{"compound": "orthorhombic InS", "system": "started as Pnnm", "method": "r2SCAN", "remark": "doubtful: it relaxed to a cell whose proportions differ from the given one's by over 8%", "Debye temperature ΘD from the average sound velocity [K]": 225.1}
{"compound": "barium calcium titanium oxide BaCaTiO4", "space_group": "I4mm", "method": "PBEsol", "volume per atom [Å³ per atom]": 13.8}
{"compound": "vanadium tin selenide VSnSe4", "space_group": "P-3m1", "system": "no spin", "method": "rSCAN", "DOS near EF (about ±0.4 eV) [states/eV per atom]": 0.556}
{"compound": "Ni6LiO6F", "space_group": "I4/mmm", "method": "PBE+U", "E_form [eV/atom]": -1.50}
{"compound": "lutetium silver vanadium oxide LuAgV4O12", "space_group": "P-1", "method": "PBEsol+U", "remark": "doubtful", "effective mass of electrons [m0]": 3.26}
{"compound": "Si", "space_group": "Ia-3", "system": "-1% biaxial strain in the (001) plane", "lab value": "unstrained Si (diamond, Fd-3m): highest zone-centre phonon 519.5 cm⁻¹ (Raman)", "method": "PET-OMAD-S (machine-learned potential)", "remark": "without LO-TO splitting", "ω_max(Γ) [cm^-1]": 474}
{"compound": "NaBaHfBiO6", "space_group": "F-43m", "method": "TPSS", "computed bandgap energy [eV]": 1.75}
{"compound": "niobium vanadium oxide NbVO5", "space_group": "Cm", "system": "-1.6% biaxial strain in the (001) plane", "method": "PBEsol", "effective mass of electrons [m0]": 1.38}
{"compound": "wurtzite AlN", "space_group": "P63mc", "system": "-0.75% biaxial strain in the (0001) plane", "method": "PBEsol", "strain energy per atom [meV/atom]": 1.684, "direction-averaged in-plane stress σip (positive for tension) [GPa]": -3.485}
{"compound": "ZrSi3O8", "space_group": "P3m1", "method": "rigid-ion Morse (force field)", "volume per atom [Å³ per atom]": 20.5}
{"compound": "lithium niobium oxide Li3NbO8", "space_group": "I-42m", "method": "MACE-MPA-0 (machine-learned potential)", "remark": "without LO-TO splitting", "ω_max(Γ) [cm^-1]": 842}
{"compound": "titanium tantalum niobium oxide Ti2TaNbO8", "space_group": "Pnc2", "method": "PBEsol", "maximum spin magnetic moment on a single atom [μ_B]": 0.415}